Computed values

Zr<sub>4</sub>NiPt<sub>3</sub>Ge<sub>4</sub> (space group No. 6) was studied in PBEsol, where its formation energy equals -1.01 eV atom⁻¹.
Within r²SCAN, Al<sub>7</sub>As<sub>5</sub>Sb<sub>2</sub> (space group No. 160) is found to have a formation energy of -0.49 eV atom⁻¹.
Within LDA, HgS (space group P3121) is found to have a formation energy of -0.26 eV atom⁻¹. Experiment gives it a formation enthalpy of -58.2 kJ/mol (298 K, red form).
Within PBEsol, HfMnRhFe (space group P4222) is found to have a formation energy of -0.24 eV atom⁻¹.
Within rSCAN, Bi<sub>2</sub>RuFeO<sub>6</sub> (space group No. 166) (remark: doubtful: it includes the strain energy of another functional's geometry) is found to have a formation energy of -1.21 eV atom⁻¹.
Within r2SCAN+D3(BJ), Bi2In2Sb2S9 (space group C2/m) is found to have a formation energy of -0.53 eV atom⁻¹.
Ti<sub>2</sub>Nb<sub>2</sub>CrN<sub>5</sub> (space group No. 166) (14% unlike-species pairs, R-3m ordering) was studied in MACE-MPA-0 (machine-learned potential), where its formation energy equals -1.17 eV atom⁻¹.
CoCu<sub>2</sub>Ti<sub>4</sub> (space group No. 166) was studied in r²SCAN, where its formation energy equals 0.09 eV atom⁻¹.
Within PET-OMat-S (machine-learned potential), Fe<sub>2</sub>Ru<sub>9</sub>Cu (space group No. 123) is found to have a formation energy of 0.21 eV atom⁻¹.
Within PBEsol, Cd<sub>2</sub>Zn<sub>5</sub>Se<sub>7</sub> (space group No. 160) is found to have a formation energy of -0.62 eV atom⁻¹.
Within r²SCAN, PdAgF4 (space group C2/m) is found to have a formation energy of -1.37 eV atom⁻¹.
MgTaRu2 (space group P4/mmm) was studied in PBEsol, where its formation energy equals -0.30 eV atom⁻¹.